V3C2 in #63 was studied in HISS, where its computed energy gap equals 0.00 eV.

Within DFT-HSE06, Co2NiMoO6 in #146 (remark: doubtful) is found to have a computed energy gap of 1.14 eV.